Calculated properties

We ran HSE06 hybrid DFT on a Zn atom (bonded to 3 O at 1.94 to 2.10 Å and 1 Zn at 2.61 Å; 1.7 Å from the defect's centre; 2.6 Å into the amorphous InGaZn4O7 from the interface) at an O vacancy (charge 0; 2.7 Å into the amorphous InGaZn4O7 from the interface) in a stack of a-HfO2/a-InGaZn4O7 stack (remark: one small model of the interface) and found that its intrinsic-atomic-orbital (IAO) charge of Zn (ground state) is 1.34 e.